Calculated properties

- ordered Mg$_{0.2}$Cd$_{0.4}$Zn$_{0.4}$S in No. 8, (010)-oriented surface, film thickness 3.9 Å: DFT-r2SCAN surface energy per unit area 0.4 J/m2
- Hf5AlPb2 in I4/mcm: DFT-PBEsol density of states within about 0.4 eV of the Fermi energy 0.826 states/eV per atom, isotropic shear modulus μ (Hill approximation) 56.78 GPa, Hill-averaged Young's modulus 146.9 GPa, elastic stiffness c11 213.9 GPa, elastic stiffness c12 101.6 GPa, elastic stiffness c13 60.63 GPa
- ZrAuInSn in No. 47: DFT-PBEsol density of states within about 0.4 eV of the Fermi energy 0.417 states/eV per atom
- Mg$_4$Rh$_2$AuCu in No. 166, neutral $\mathrm{V_{Rh}}$, 32-atom host supercell, chemical potentials taken from the elemental phases: DFT-r2SCAN defect formation enthalpy ΔH$_f$ 0.9 eV
- corundum-type In$_2$O$_3$ in No. 167, $\mathrm{Cu_{In}}$, Cu doping level: 6.25%: DFT-r2SCAN calculated widest band gap in the vicinity of the Fermi level 1.345 eV, calculated highest occupied to lowest unoccupied eigenvalue gap 1.345 eV; vs experiment: undoped In2O3 (corundum (α), R-3c): optical gap = 3.7 eV
- IrCuIn$_4$ in No. 69, neutral $\mathrm{V_{In}}$, 24-atom host supercell, chemical potentials taken from the elemental phases: r²SCAN+SOC (remark: doubtful: it includes the strain energy of another functional's geometry) defect formation enthalpy ΔH$_f$ 0.8 eV
- perovskite InCrO$_3$, (001)-oriented surface, film thickness 5.2 Å: DFT-r2SCAN (remark: not the ground state) calculated E$_{gap}$ 0.6 eV
- V$_7$Ge in No. 139, (100)-oriented surface, film thickness 8.4 Å: vdW-DF2 density of states within about 0.2 eV of the Fermi energy 1.337 states/eV per atom